Relaxed structures from a DFT study of the aqueous equilibrium [Ru(C3H3O4)(H2O)4]⁺ ⇌ [Ru(C3H2O4)(H2O)4] + H⁺; ligand, in any protonation state: malonate

They can include metastable forms and fragments. Learned potentials proposed many of the starting structures.

A dissolved species (3 C, 13 H, 9 O and 1 Ru atoms, charge +1, singlet), relaxed in B3LYP-D4 in a continuum of water:
26
pbc="F F F"
Ru 0.84 -1.086 0.005
O -0.524 2.724 -0.795
C -1.6 2.84 -0.23
O -2.186 4.02 -0.053
C -2.416 1.702 0.343
C -1.775 0.371 -0.008
O -0.753 0.065 0.689
O -2.221 -0.293 -0.973
H -2.455 1.843 1.435
H -3.441 1.776 -0.047
O 2.599 -2.124 -0.705
O 0.318 -2.781 1.211
O 1.981 -0.212 1.6
O 1.287 0.593 -1.249
O -0.303 -1.949 -1.578
H 1.081 -3.327 1.467
H -1.146 -1.408 -1.504
H 0.664 1.338 -1.083
H 2.468 -3.078 -0.833
H 1.487 0.485 2.065
H 3.364 -2.053 -0.11
H 2.232 -0.846 2.292
H 0.067 -1.752 -2.453
H 2.174 0.96 -1.102
H -0.112 -2.541 2.048
H -1.63 4.73 -0.43

A dissolved species (3 C, 11 H, 8 O and 1 Ru atoms, charge +1, singlet), relaxed in B3LYP-D4 in a continuum of water:
23
pbc="F F F"
Ru 0.707 0.498 -0.057
O -0.916 -0.066 -1.225
C -1.787 -0.852 -0.835
O -2.743 -1.251 -1.65
C -1.89 -1.394 0.557
C -0.592 -1.902 1.209
O 0.475 -1.204 1.095
O -0.651 -2.953 1.87
H -2.245 -0.553 1.181
H -2.654 -2.178 0.594
O 1.012 2.283 -1.243
O 2.443 1.027 1.086
O -0.55 1.637 1.245
O 1.98 -0.608 -1.372
H -0.127 2.445 1.58
H 1.856 2.286 -1.726
H 1.55 -0.836 -2.213
H 2.41 1.922 1.464
H 2.585 0.439 1.847
H -0.812 1.141 2.038
H 0.333 2.41 -1.926
H 2.256 -1.459 -0.993
H -2.639 -0.831 -2.527

A dissolved species (3 C, 13 H, 9 O and 1 Ru atoms, charge +1, singlet), relaxed in B3LYP-D4 in a continuum of water:
26
pbc="F F F"
Ru 1.148 -0.478 -0.493
O -4.055 1.612 1.86
C -2.989 1.28 1.38
O -2.326 0.192 1.794
C -2.277 2.062 0.297
C -1.341 1.193 -0.531
O -0.149 1.096 -0.095
O -1.801 0.591 -1.532
H -3.041 2.537 -0.33
H -1.704 2.851 0.812
O 2.519 -2.127 -0.794
O -0.083 -1.624 0.832
O 2.332 0.289 1.124
O 2.309 0.702 -1.855
O 0.004 -1.169 -2.156
H 0.39 -1.981 1.601
H -0.322 -2.075 -2.038
H 3.116 1.07 -1.457
H 2.23 -2.958 -0.382
H 1.861 0.973 1.629
H 3.409 -1.967 -0.44
H 2.587 -0.379 1.782
H -0.799 -0.569 -2.077
H 2.615 0.209 -2.635
H -0.803 -1.077 1.203
H -2.83 -0.253 2.503

A dissolved species (3 C, 11 H, 8 O and 1 Ru atoms, charge +1, singlet), relaxed in B3LYP-D4 in a continuum of water:
23
pbc="F F F"
Ru -0.447 0.607 0.335
O 1.59 0.721 -0.023
C 2.304 -0.17 -0.601
O 3.535 -0.074 -0.738
C 1.608 -1.399 -1.214
C 0.56 -2.063 -0.375
O -0.337 -1.468 0.235
O 0.631 -3.378 -0.348
H 1.089 -1.043 -2.122
H 2.357 -2.134 -1.523
O -0.556 2.744 0.442
O -2.556 0.552 0.811
O 0.02 0.466 2.416
O -0.894 0.749 -1.754
H -1.162 -0.097 -2.15
H -0.377 1.171 2.954
H -3.129 0.736 0.048
H -0.951 3.08 1.265
H -1.623 1.361 -1.948
H -2.852 -0.312 1.142
H 0.977 0.534 2.577
H 0.316 3.17 0.389
H -0.101 -3.751 0.182

A dissolved species (3 C, 13 H, 9 O and 1 Ru atoms, charge +1, singlet), relaxed in B3LYP-D4 in a continuum of water:
26
pbc="F F F"
Ru 0.871 -1.1 0.013
O -0.507 2.703 -0.811
C -1.561 2.832 -0.209
O -2.136 4.017 -0.029
C -2.361 1.707 0.408
C -1.735 0.368 0.057
O -0.696 0.066 0.73
O -2.211 -0.305 -0.887
H -2.363 1.864 1.498
H -3.398 1.778 0.051
O 2.586 -2.183 -0.743
O 0.445 -2.782 1.27
O 2.07 -0.198 1.551
O 1.279 0.561 -1.276
O -0.329 -1.997 -1.502
H 0.128 -2.534 2.154
H -1.163 -1.442 -1.424
H 0.66 1.309 -1.104
H 2.69 -3.061 -0.34
H 1.59 0.5 2.03
H 3.432 -1.734 -0.583
H 2.363 -0.818 2.238
H 0.018 -1.843 -2.395
H 2.169 0.932 -1.167
H -0.249 -3.357 0.907
H -1.592 4.719 -0.436

A dissolved species (3 C, 13 H, 9 O and 1 Ru atoms, charge +1, singlet), relaxed in B3LYP-D4 in a continuum of water:
26
pbc="F F F"
Ru 0.814 -1.081 0.036
O -0.531 2.732 -0.814
C -1.608 2.858 -0.251
O -2.189 4.042 -0.086
C -2.429 1.729 0.33
C -1.791 0.393 -0.006
O -0.777 0.086 0.701
O -2.233 -0.275 -0.971
H -2.472 1.88 1.42
H -3.453 1.802 -0.065
O 2.554 -2.157 -0.663
O 0.272 -2.748 1.271
O 1.955 -0.201 1.627
O 1.271 0.591 -1.223
O -0.327 -1.953 -1.541
H 0.531 -3.608 0.898
H -1.165 -1.403 -1.482
H 0.645 1.337 -1.073
H 2.577 -3.082 -0.366
H 1.446 0.461 2.124
H 3.393 -1.775 -0.356
H 2.262 -0.837 2.295
H 0.052 -1.774 -2.417
H 2.155 0.962 -1.073
H 0.679 -2.725 2.153
H -1.63 4.746 -0.468

A dissolved species with 12 outer waters (3 C, 37 H, 21 O and 1 Ru atoms, charge +1, singlet), relaxed in B3LYP-D4 in a continuum of water:
62
pbc="F F F"
Ru 0.076 -1.269 -0.681
O -1.03 2.363 -2.041
C -2.118 2.515 -1.487
O -2.483 3.64 -0.916
C -3.166 1.422 -1.436
C -2.489 0.063 -1.533
O -1.754 -0.23 -0.524
O -2.614 -0.642 -2.554
H -3.737 1.509 -0.5
H -3.856 1.582 -2.278
O 2.018 -2.175 -0.958
O -0.404 -2.655 0.898
O 0.919 0.088 0.781
O 0.588 0.055 -2.281
O -0.817 -2.564 -2.138
H -0.827 -2.234 1.691
H -1.506 -1.973 -2.542
H 0.108 0.907 -2.233
H 2.295 -2.666 -0.138
H 0.186 0.531 1.275
H 2.672 -1.458 -1.131
H 1.48 -0.351 1.476
H -0.149 -2.825 -2.821
H 1.553 0.25 -2.256
H -1.03 -3.349 0.569
H -1.751 4.365 -0.94
O 1.422 -3.343 -3.414
H 1.777 -2.78 -4.12
H 1.823 -2.997 -2.585
O -1.424 0.963 1.819
H -1.728 0.641 0.932
H -1.853 1.839 1.96
O -2.759 3.368 1.989
H -2.275 4.111 2.381
H -2.787 3.566 1.033
O 1.316 3.832 -1.608
H 0.547 3.271 -1.843
H 1.829 3.281 -0.974
O 2.228 -3.436 1.394
H 2.479 -2.653 1.935
H 1.25 -3.354 1.345
O 2.456 -1.018 2.703
H 3.243 -0.511 2.952
H 1.902 -1.1 3.525
O 0.746 -1.292 4.767
H 0.844 -2.141 5.223
H -0.084 -1.378 4.235
O -2 -4.366 -0.447
H -1.63 -3.877 -1.219
H -1.663 -5.271 -0.53
O 3.285 0.107 -1.787
H 4.029 0.232 -2.394
H 3.31 0.86 -1.148
O -0.685 5.485 -0.856
H 0.17 5.004 -1.008
H -0.629 5.848 0.042
O -1.409 -1.393 3.08
H -2.278 -1.677 3.403
H -1.531 -0.471 2.728
O 2.688 2.043 0.025
H 2.018 1.397 0.361
H 3.211 2.309 0.797

A dissolved species with 12 outer waters (3 C, 35 H, 20 O and 1 Ru atoms, charge +1, singlet), relaxed in B3LYP-D4 in a continuum of water:
59
pbc="F F F"
Ru 0.166 0.332 -0.387
O 2.124 0.29 -1.113
C 2.671 -0.634 -1.804
O 3.881 -0.618 -2.11
C 1.798 -1.784 -2.309
C 0.91 -2.405 -1.265
O 0.134 -1.743 -0.555
O 0.992 -3.699 -1.149
H 1.133 -1.356 -3.079
H 2.425 -2.551 -2.775
O 0.211 2.477 -0.11
O -1.818 0.47 0.451
O 0.916 0.058 1.609
O -0.586 0.558 -2.379
H -1.537 0.806 -2.335
H 0.516 0.75 2.18
H -2.456 0.783 -0.232
H 0.079 2.678 0.84
H -0.142 1.328 -2.822
H -2.175 -0.381 0.831
H 1.909 0.16 1.683
H 1.089 2.84 -0.389
H 0.412 -4.05 -0.35
O -4.553 -1.245 3.481
H -4.222 -0.743 4.243
H -4.939 -2.047 3.868
O -2.62 -1.791 1.603
H -3.286 -1.614 2.31
H -1.778 -2.022 2.063
O -0.093 -2.342 2.547
H 0.104 -2.419 3.492
H 0.35 -1.514 2.242
O -0.75 2.083 2.447
H -1.206 2.463 3.212
H -1.425 1.604 1.919
O 5.182 0.903 -0.237
H 4.744 0.418 -0.983
H 5.091 1.841 -0.464
O -0.329 -4.534 0.842
H -1.288 -4.474 0.6
H -0.198 -3.809 1.499
O -1.579 3.789 -1.744
H -0.979 3.416 -1.054
H -1.812 4.68 -1.442
O 3.558 0.221 1.872
H 4.131 0.512 1.118
H 3.842 0.753 2.631
O 2.519 2.917 -1.377
H 3.359 3.346 -1.156
H 2.656 1.942 -1.281
O 0.54 2.824 -3.411
H 1.307 2.961 -2.817
H -0.169 3.369 -3.013
O -3.082 1.522 -1.727
H -2.759 2.455 -1.771
H -3.967 1.507 -2.119
O -2.972 -4.12 0.222
H -3.08 -3.918 -0.719
H -2.951 -3.239 0.675
